First-principles data

## Sr₂AgO₂Cl (space group R3̄m, #166)
HSE06 results
calculated least direct gap: 4.41 eV
calculated band gap with spin-orbit coupling: 4.18 eV

## Sr₃Ga₂P₄ (space group C2/c, #15)
HSE06 results
calculated least direct gap: 1.87 eV

## ScInS₃ (space group I4₁/amd, #141), no spin
r2SCAN+rVV10 results
calculated least direct gap: 1.84 eV

## SrSbO₂Cl (space group Cmcm, #63)
r2SCAN+rVV10 results
calculated least direct gap: 3.67 eV

## HgSnS₃ (space group P2₁/m, #11)
HSE06+D3 results
calculated least direct gap: 1.34 eV
density: 6.07 g/cm³
energy above competing phases: 37 meV/atom

## InAl₂Sb₃ (space group Cc, #9)
HSE06 results
calculated least direct gap: 1.62 eV

## CaPbTe₂ (space group R3̄m, #166)
HSE06 results
calculated least direct gap: 2.03 eV
calculated band gap with spin-orbit coupling: 1.16 eV

## In2GeTe (space group I-42d)
HSE06 results
calculated least direct gap: 0.40 eV
calculated band gap with spin-orbit coupling: 0.22 eV

## pyrochlore Y2Ge2O7 (space group Fd-3m)
HSE06 results
calculated least direct gap: 5.23 eV
calculated band gap with spin-orbit coupling: 5.12 eV

## rhombohedral barium cyanamide
HSE06 results
calculated least direct gap: 3.28 eV
calculated band gap with spin-orbit coupling: 3.29 eV

## G-type lanthanum disilicate
HSE06 results
calculated least direct gap: 6.91 eV

## Rb2TcBr4Cl2 (space group I4/mmm)
HSE06 results
calculated least direct gap: 2.69 eV
calculated band gap with spin-orbit coupling: 2.64 eV